Crystal; Space group; Case; Theory; Remark; Result
Ga2NAs; P-4m2; -; PET-OMat-S (machine-learned potential); -; volume 17 Å³/atom
VNbSe4; Cmmm, orthorhombic; +2% biaxial strain in the (001) plane; MS2; -; net magnetic moment 0.3 μB/atom
Zn4Te3Se; P-43m, cubic; -; Stillinger-Weber (force field); -; bulk modulus 64 GPa
TiVSi; R3m, rhombohedral; -; DFT (PBEsol); -; density of states within about 0.4 eV of the Fermi level 0.954 states/eV per atom
Al3As2Sb; Cm; -; r2SCAN+D4; doubtful: it includes the strain energy of another functional's geometry; formation energy -0.5 eV/atom
CdInAlO4; Imma, orthorhombic; -; HSE06@PBE; -; theoretical band gap 2.9 eV
TiTa; P-6m2, hexagonal; -; SCAN; doubtful: it includes the strain energy of another functional's geometry; formation energy 0.2 eV/atom
1T-TiTe2; P-3m1; +2% biaxial strain in the (0001) plane; PBE+D3(BJ); -; "density of states within about 0.2 eV of the Fermi level 0.472 states/eV per atom; mean Fermi velocity 4.175 10⁵ m/s; energy relative to the unstrained cell 6.145 meV/atom; mean in-plane stress, positive in tension 1.857 GPa"
In4Ga2P5As; Pm, monoclinic; +1% biaxial strain in the (100) plane; DFT (PBE); -; "lattice constant a 5.789 Å; lattice constant b 4.165 Å; lattice constant c 12.54 Å; density 4.549 g/cm³; mean distance to the nearest neighbour 2.491 Å; shortest distance from In to its first shell of neighbours 2.560 Å"
NbSi2C3; P3m1; -; DFT (PBEsol); -; "density 4.432 g/cm³; mean distance to the nearest neighbour 1.929 Å; lattice constant a 3.156 Å; lattice constant c 16.08 Å; mean distance from the Nb site to its 4 nearest neighbours 2.065 Å"
ScInGa2O6; R3, rhombohedral; -3.6% uniaxial strain along [1-100], other dimensions held; MACE-MPA-0 (machine-learned potential); -; "energy relative to the unstrained cell 14.34 meV/atom; uniaxial stress, positive in tension -11.65 GPa"
LiScNb2O6; P4/mmm, tetragonal; -; MACE-MPA-0 (machine-learned potential); -; formation energy -2.5 eV/atom
Hf2TiS6; P-3m1, trigonal; -; DFT-LDA; doubtful: it includes the strain energy of another functional's geometry; formation energy -1.6 eV/atom
Ga3InP3Sb; Pmm2, orthorhombic; -; GFN1-xTB (tight binding); without LO-TO splitting; highest zone-center phonon frequency 349 cm-1
BaSrZrSnO6; F-43m, cubic; +1.2% biaxial strain in the (001) plane; rigid-ion Morse (force field); -; volume 14 Å³/atom
ScSbSTe2; R3m, rhombohedral; -; optB88-vdW; -; "shear modulus (Hill average) 25.50 GPa; Young's modulus (Hill average) 63.55 GPa; elastic constant C11 85.94 GPa; elastic constant C12 24.70 GPa; elastic constant C13 24.76 GPa; elastic constant C33 60.34 GPa"
Pb3Ti2SnO9; Pm, monoclinic; +1% biaxial strain in the (001) plane; DFT (PBEsol); -; theoretical band gap 2.2 eV
In2AlPAs2; P3m1; -; DFT (PBEsol); -; formation energy -0.3 eV/atom
PbTaP2Cl; Ima2; -; DFT (PBEsol); -; "lattice constant a 9.923 Å; lattice constant b 6.723 Å; lattice constant c 6.697 Å; density 7.218 g/cm³; mean distance to the nearest neighbour 2.480 Å"
Hg2Cd2O3S; P4/mmm, tetragonal; -; DFT (PBEsol); -; density of states within about 0.2 eV of the Fermi level 0.152 states/eV per atom
Ni3N4; Fd-3m, cubic; -; optB88-vdW+U; -; density of states within about 0.4 eV of the Fermi level 0.525 states/eV per atom
Ga2Al3As5; R3m, rhombohedral; -; SevenNet-0 (machine-learned potential); -; bulk modulus 64 GPa
RbKMnF4; I4mm, tetragonal; -1.5% biaxial strain in the (100) plane; DFT (PBE); -; "lattice constant c 13.51 Å; density 3.431 g/cm³; mean distance to the nearest neighbour 2.280 Å; shortest distance from F to its first shell of neighbours 2.100 Å; longest distance from F to its first shell of neighbours 2.168 Å; strain normal to the (100) plane 1.099 %"
Sc3InAl2N6; Amm2, orthorhombic; -; DFT (PBEsol); -; formation energy -1.4 eV/atom